Computed values

We ran HSE06 on Pt on Si's site in alpha-quartz SiO2 (space group P3221) (in its lowest form at each charge) (remark: the supercell may bias an open shell's anisotropy; not checked against measurements) and found that its formation energy change ΔE_form of the defect in charge state 0 for a -1.5% hydrostatic change in cell volume is 78 meV, its formation energy change ΔE_form of the defect in charge state 0 for a +1.5% hydrostatic change in cell volume is -67 meV, its formation enthalpy change of the defect in charge state 0 with -2% equibiaxial strain in the (001) plane is 129 meV, its formation enthalpy change of the defect in charge state 0 with +2% equibiaxial strain in the (001) plane is -64 meV, its change in defect formation energy at -1% strain under uniaxial stress along [100] for charge state 0, most favorable orientation is -6 meV and its change in defect formation energy at +1% strain under uniaxial stress along [100] for charge state 0, most favorable orientation is -49 meV.
When the reaction Ru(dmbd)(CO)2* + H2 → RuH(CO)2(dmbd·H)* on β-Si3N4(0001) with 6.0 OH and 6.0 NH per nm², carrying the product of Ru(dmbd)(CO)3 → Ru(dmbd)(CO)2* + CO (1.50 nm² cell) is calculated with r²SCAN+rVV10 (remark: not checked against measurements; a lower path may exist; the saddle may be that of another motion; the slab has a lower form), the transition-state energy relative to the adsorbed state is 0.88 eV and the saddle-point energy relative to the isolated reactants is 0.80 eV.
We ran LAK on r²SCAN geometries on an O atom (bonded to 1 In and 2 Ga; 2.32 Å from the defect) at an O vacancy holding one H (charge +1; as H on metal; the missing O was bonded to 1 In, 1 Ga and 2 Zn; nearest metals Ga at 1.9 Å, Zn at 2.0 Å, In at 2.1 Å, Zn at 2.6 Å and Ga at 3.5 Å) in InGaZnO4 quenched into the amorphous state at 270 K ps⁻¹ (remark: such values missed their lab check; a learned potential made the glass) and found that its ¹⁷O C_Q is 5.15 MHz.
We ran ωB97M-V//ωB97X-D3(BJ) on gaseous Si(CF3)F (name: fluoro(trifluoromethyl)silicon) and found that its spin multiplicity of the ground state is 1.
We ran r²SCAN+rVV10 on a free-standing (110) film of 4 cation layers cut from rutile (P42/mnm) GeO2 (2×1 cell, with 5 H2O taken up on each face per 36 Å² cell) (remark: not checked against measurements) and found that its surface stress along the 5.75 Å cell edge (tensile positive) is 0.81 N/m, its surface stress perpendicular to the 5.75 Å cell edge (tensile positive) is -1.09 N/m and its abs. shear surface stress (along the 5.75 Å cell axis) is 0.14 N/m.
When the gas-phase dissociative ionization e⁻ + ZrCpF2 → ZrCpF⁺ + F + 2 e⁻ is calculated with ωB97M-V//ωB97X-D3(BJ) (remark: not checked against measurements), the 0 K thermochemical limit for the reaction is 12.69 eV.
We ran RPBE ΔSCF on r²SCAN+rVV10 geometries on an O atom (in Cl3MoO; bonded to Mo, and to 3 Co of the surface) of the adsorbed product of the step MoOCl4 → MoOCl3* + Cl* on bare Co(0001) (coverage 1.19 per nm²) (remark: not checked against measurements; the product may have lower forms) and found that its BE(O 1s) + Φ(adsorbate-free surface) − BE(O 1s, O bonded to Mo in MoOCl4 gas) is -3.78 eV.
We ran r²SCAN-D4/SMD//B3LYP-D4 with no outer waters on the solution-phase equilibrium C2H2N3⁻ + [Co(H2O)6]²⁺ ⇌ [Co(C2H2N3)(H2O)5]⁺ + H2O (solvent: water) (ligand, in any protonation state: 1,2,4-triazole) (remark: the same calculation in ωB97M-V/SMD missed its lab check; the method's mean absolute error on like measurements is 8.8 log units) and found that its log stability constant (log₁₀ K) at 25 °C is 10.3.